According to r²SCAN, an O atom (bonded to 1 In and 2 Ga at 1.88 to 2.06 Å) in amorphous indium gallium oxide with an atomic In:Ga ratio of 1:5 (defect-free, melt-quenched sample 7) (remark: such values missed their lab check; a learned potential made the glass) has a ¹⁷O quadrupole coupling constant (C_Q) of 6.38 MHz and a η<sub>Q</sub> of 0.10. According to LAK on r2SCAN geometries, an O atom (bonded to 2 In and 2 Zn; 3.53 Å from the defect) at an O vacancy holding two H (charge +2; as one H on metal and a hydroxyl; the missing O was bonded to 3 In; nearest metals In at 2.0 Å, In at 2.1 Å, In at 2.3 Å, Zn at 3.4 Å and In at 3.6 Å) in amorphous In-Zn oxide (In:Zn = 5:1) (remark: such values missed their lab check; a learned potential made the glass) has a ¹⁷O quadrupole coupling constant (C_Q) of 1.99 MHz. At the HSE06 on r2SCAN geometries level, an O atom (bonded to 2 Ga and 1 Zn; 3.87 Å from the defect) at an O vacancy holding two H (charge +2; as one H on metal and a hydroxyl; the missing O was bonded to 1 In, 1 Ga and 1 Zn; nearest metals Ga at 2.1 Å, Zn at 2.2 Å, In at 2.7 Å, Ga at 2.8 Å and Zn at 3.1 Å) in amorphous multicomponent oxide with In, Ga and Zn cations in a mole ratio of 1:4:1 (remark: such values missed their lab check; a learned potential made the glass) shows a ¹⁷O quadrupole coupling constant (C_Q) of 6.41 MHz. At the LAK on r2SCAN geometries level, an O atom (bonded to 2 In and 1 Ga; to 2 In and 2 Ga without the defect; 2.90 Å from the defect) at interstitial H (charge -1; as a hydroxyl; nearest metals Zn at 2.2 Å, Zn at 2.4 Å, Zn at 2.5 Å, In at 3.0 Å and In at 3.1 Å) in amorphous multicomponent oxide with In, Ga and Zn cations in a mole ratio of 3:2:1 (remark: such values missed their lab check; a learned potential made the glass; the structure isn't a minimum in HSE06; it may ionize in a larger cell; metals trap two of the electrons, and in HSE06 such forms are almost never as stable as charge +1) shows a ¹⁷O quadrupole coupling constant (C_Q) of 4.20 MHz.